First-principles data

Crystal; Space group; System; Functional; Remark; Result
the gas-phase dissociative ionization e⁻ + MoCl5(NHMe) → MoCl5⁺ + NHMe + 2 e⁻; -; -; ωB97M-V//ωB97X-D3(BJ); not checked against measurements; thermochemical reaction threshold ΔE(0 K) 10.67 eV
Ga0.75Sc0.25N with 4.17% cation-site Lu doping in the layered-hexagonal (h-BN-type) phase, layers held planar; -; no applied stress, one SQS realization with cell contents Ga34Sc12Lu2N48; DFT-PBEsol; not checked against measurements; "unit-cell dimension a 3.442 Å; unit-cell edge c 4.572 Å"
the reaction Ta(CH3O)(NH)* → Ta(NH)* + CH3O* on N-terminated ε-TaN(10-11); -; -; harmonic transition-state theory on r2SCAN+rVV10//rev-vdW-DF2; the same calculation in rev-vdW-DF2 missed its lab check on barriers; "log10 k_fwd (s⁻¹) at 200 °C 1.5; log10 k_fwd (s⁻¹) at 300 °C 3.3; log10 k_fwd (s⁻¹) at 400 °C 4.6; base-10 logarithm of the per-site reverse rate constant in s⁻¹ at 300 °C and unit coverages 6.5"
aqueous reaction in which the HO2⁻ anion oxidizes the germanium–silicon bond of the SiGe model cluster GeH2(SiH3)-SiH3; -; explicit solvation by 3 extra waters, 1 molar etchant, oxidation in more than one elementary step; ωB97M-V/C-PCM//B3LYP-D4; "this method missed its lab check; the change with temperature is unreliable; ωB97M-V's barriers for Ge and SiGe are far above those from measured etch rates"; log10 of the Eyring rate constant per bond (s⁻¹) at 80 °C and 1 M etchant 6.0
cubic CoSi2; Fm-3m, No. 225; freestanding (111) thin film (t = 0.61 nm), 6 atomic layers thick, terminated on each side by Si 0.77 Å above the next Co plane before relaxation, ordered top-side H adsorption at 8.2×10¹⁴ atoms/cm²; DFT (r2SCAN); not checked against measurements; E_ads per H atom (vs. ½ H2, negative = exothermic, ZPE excluded) -0.40 eV
t-phase ZrO2 (space group P42/nmc); -; epitaxially strained to the (011) plane of the polar phase at 0% biaxial strain, in its own lowest-energy orientation; r2SCAN+rVV10; this method missed its lab check; "⟨ε^S⟩, static relative permittivity 53.2; strain-clamped static relative permittivity normal to the film, fourfold axis perpendicular to the film normal 72.6; smallest principal static relative permittivity, strain-clamped 17.8; median principal value of the static relative permittivity tensor, constant strain 69.1; highest principal static k value at fixed strain 72.6"
monoclinic ZnGaInO4; P2/m, No. 10; W_In defect, cation-ordered structure, lowest-energy configuration for each charge state; hybrid DFT (HSE06); "a doubtful state; not checked against measurements"; "minimum principal component of the elastic dipole tensor, charge state +3, Fermi level at the valence band maximum (positive for expansion) -5.3 eV; median eigenvalue of P_ij for q = +3 and E_F = E_v (positive = lattice expansion) 6.7 eV; P_1 in the +3 charge state for E_F = E_v (elastic dipole principal values ordered P_1 ≥ P_2 ≥ P_3, positive for dilatation of the crystal) 21.5 eV"
aqueous Si(OH)3-OSi(OH)F2 + HF2⁻ reaction (Si–O cleavage, SiO2 cluster model); -; 3 additional explicit water molecules, 1 M etchant, associative mechanism; ωB97M-V/C-PCM//B3LYP-D4; this method missed its lab check; "free energy of activation ΔG_act (25 °C, max. rise from reactants or any prior minimum) 30.4 kJ mol⁻¹; log10 of the Eyring rate constant per bond (s⁻¹) at 25 °C and 1 M etchant 7.5"
dissociative ionization of gaseous MoClBr3 into MoClBr2 + Br⁺ + 2 e⁻ by electron impact; -; -; PBE0-D3(BJ)//ωB97X-D3(BJ); not checked against measurements; thermochemical reaction threshold ΔE(0 K) 14.63 eV
bare GaP(110) surface; -; "reaction Mg(C5H5)2(g) → MgC5H5* + C5H5* (dissociative adsorption; MgC5H5 goes to the Ga atom and C5H5 to the P atom) at two top atoms that surface each other across a trough (bare Ga and bare P), surface supercell of 1.25 nm²"; r2SCAN+rVV10; -; "Mg-Ga distance in the product between the atoms that were meant to bond 3.17 Å; product-state bond length of the newly formed C–P bond 1.94 Å"
the reaction CH2CHCCH* → CHCHCCH* + H* on Mo(110); -; -; harmonic transition-state theory on rev-vdW-DF2; this method missed its lab check on barriers; "log10 k_fwd (s⁻¹) at 200 °C 9.1; log10 k_fwd (s⁻¹) at 300 °C 9.9; log10 k_fwd (s⁻¹) at 400 °C 10.4; base-10 logarithm of the per-site reverse rate constant in s⁻¹ at 300 °C and unit coverages 6.0; log10 of the reactive sticking coefficient at 300 °C 0.0"
organosilicate glass (SiCOH) with one methyl group to each Si (modelled as Si22C22O33H66); -; reaction Si-CH3 + HCl → Si-Cl + CH4 of one molecule with one Si-CH3 bond, at one 1.84 Å bond picked for a low transition state, with the attacked Si bonded to 3 O and 1 C, and the leaving C to 3 H and 1 Si at angles of 111°, 111° and 112° to the bond, before the molecule comes; r2SCAN+rVV10; the glass is a bond-switching model; "partial charge of the attacked silicon from Bader analysis 3.14 e; QTAIM charge of the leaving C atom -0.73 e"